First-principles data

Q: What does r²SCAN shifted to the HSE06 gap + SOC give for Pb₂TeBr₂ [P-3m1, #164]?
A: The refractive index extrapolated to infinite wavelength is 3.10, the electronic dielectric constant is 9.58, the real part of the complex refractive index at 589 nm is 3.83, the long-wavelength birefringence is 0.233, the double refraction for 589 nm light is 0.325 and the photon energy hν at the 1 per micron onset of direct absorption is 1.45 eV.

Q: What does r²SCAN give for SrIrAl [Pbcm, #57]?
A: The Sr 4d projected DOS at the Fermi level (states/eV per Sr atom) is 0.25, the Ir 5d projected DOS at the Fermi level (states/eV per Ir atom) is 0.36 and the Al 3p projected DOS at the Fermi level (states/eV per Al atom) is 0.36.

Task: estimate the r²SCAN result for Sc₂Pd₃In₂ [R-3m, #166].
Answer: first-neighbor distance r(Pd–In) 2.71 Å and first-neighbor distance r(Sc–Pd) 2.72 Å

Q: What does r²SCAN+rVV10 give for FeTaTe₂ [P2₁/c, #14]?
A: The mean net atomic charge of Fe from Bader analysis is 0.04 e, the mean net atomic charge of Ta from Bader analysis is 1.09 e and the mean net atomic charge of Te from Bader analysis is -0.57 e.

Task: estimate the r²SCAN+rVV10 result for Si₂SeS₃ [Cm, #8].
Answer: electron effective mass m* 0.90 m0

Q: What does r²SCAN+rVV10 give for GaC₄N₂H₄Cl₃ [C2/c, #15]?
A: The shear modulus of elasticity is 7.5 GPa, the elastic modulus is 19.6 GPa, the Poisson ratio is 0.30, the crystallographic density Dx is 2.18 g/cm³, the B is 14.3 GPa and the universal anisotropy factor AU is 7.8.

Task: estimate the r²SCAN result for Mg₄Sn₃ [Immm, #71].
Answer: shear modulus of elasticity 11.7 GPa, elastic modulus 32.4 GPa, Poisson ratio 0.39, crystallographic density Dx 4.62 g/cm³, B 49.3 GPa and universal anisotropy factor AU 3.2

Q: What does r²SCAN+rVV10 shifted to the HSE06 gap give for MnSb₂N₄H₈S₄ [C2/c, #15]?
A: The principal refractive index at 589 nm (axis inclined 24° to c) is 2.37, the real part of the refractive index for E ∥ b at 589 nm is 2.48 and the index of refraction at 589 nm along a principal axis tilted 27° from a is 2.71.

Task: estimate the r²SCAN+rVV10 shifted to the HSE06 gap result for Cs₂MnTaS₄ [Fddd, #70].
Answer: refractive index extrapolated to infinite wavelength 2.58, electronic dielectric constant 6.67, real part of the complex refractive index at 589 nm 2.09, long-wavelength birefringence 1.308, double refraction for 589 nm light 0.396 and photon energy hν at the 1 per micron onset of direct absorption 0.92 eV

Q: What does r²SCAN give for ScZrFe₂ [P4/mmm, #123]?
A: The worst-axis ρ0λ is 10.3 ×10⁻¹⁶ Ω m² and the spin polarization P of the electric current is 24 %.

Q: What does r²SCAN give for Nb₂RuPt₆ [C2/m, #12]?
A: The spectral position of the reflectivity minimum is 600 nm and the reflectance at the local minimum of the reflection spectrum is 59 %.

Q: What does r²SCAN give for Y3PtGa3Si2 [P-62m]?
A: The worst-axis ρ0λ is 22.6 ×10⁻¹⁶ Ω m².